[r²SCAN] NiUSi (space group Pnma, orthorhombic): 6d-projected local density of states at the Fermi level per eV per uranium atom = 0.36, 5f-projected local density of states at the Fermi level per eV per uranium atom = 1.26, 3d-projected local density of states at the Fermi level per eV per nickel atom = 0.25, 3p-projected local density of states at the Fermi level per eV per silicon atom = 0.083
[r²SCAN+rVV10] Ce3CaRb3S8 (space group R-3m, rhombohedral): 3d-projected local density of states at the Fermi level per eV per calcium atom = 0.007, 5d-projected local density of states at the Fermi level per eV per cerium atom = 0.007, 4f-projected local density of states at the Fermi level per eV per cerium atom = 4.63, 3p-projected local density of states at the Fermi level per eV per sulfur atom = 0.004
[r²SCAN] NiPt5Bi (space group P4/mmm): 3d-projected local density of states at the Fermi level per eV per nickel atom = 0.65, 5d-projected local density of states at the Fermi level per eV per platinum atom = 0.59, 6s-projected local density of states at the Fermi level per eV per bismuth atom = 0.068, 6p-projected local density of states at the Fermi level per eV per bismuth atom = 0.28
[r²SCAN] Co4LaB (space group P6/mmm, hexagonal): 5d-projected local density of states at the Fermi level per eV per lanthanum atom = 0.31, 4f-projected local density of states at the Fermi level per eV per lanthanum atom = 0.060, 3d-projected local density of states at the Fermi level per eV per cobalt atom = 0.63, 2p-projected local density of states at the Fermi level per eV per boron atom = 0.19
[r²SCAN] AlSr2 (space group C2/m, monoclinic): 4d-projected local density of states at the Fermi level per eV per strontium atom = 0.46, 3p-projected local density of states at the Fermi level per eV per aluminum atom = 0.37
[r²SCAN] ZnCaSr (space group P4/nmm, tetragonal): 4d-projected local density of states at the Fermi level per eV per strontium atom = 0.58, 3d-projected local density of states at the Fermi level per eV per calcium atom = 0.62, 3d-projected local density of states at the Fermi level per eV per zinc atom = 0.005
[r²SCAN+rVV10] CuRhBa4 (space group P2/m, monoclinic): 3d-projected local density of states at the Fermi level per eV per copper atom = 0.015
[r²SCAN+rVV10] UCr2Tl3Te6 (space group C2/m, monoclinic): 5p-projected local density of states at the Fermi level per eV per tellurium atom = 0.12
[r²SCAN] Rh4Ni4Cr3 (space group Immm, orthorhombic): 3d-projected local density of states at the Fermi level per eV per chromium atom = 0.83, 3d-projected local density of states at the Fermi level per eV per nickel atom = 1.20, 4d-projected local density of states at the Fermi level per eV per rhodium atom = 0.76
[r²SCAN] Zn2CeLaAs2O2 (space group P4mm, tetragonal): 4p-projected local density of states at the Fermi level per eV per arsenic atom = 0.003, 2p-projected local density of states at the Fermi level per eV per oxygen atom = 0.002
[r²SCAN] Fe5USi3 (space group P4/mmm, tetragonal): 6d-projected local density of states at the Fermi level per eV per uranium atom = 0.57, 5f-projected local density of states at the Fermi level per eV per uranium atom = 0.62, 3d-projected local density of states at the Fermi level per eV per iron atom = 0.81, 3p-projected local density of states at the Fermi level per eV per silicon atom = 0.18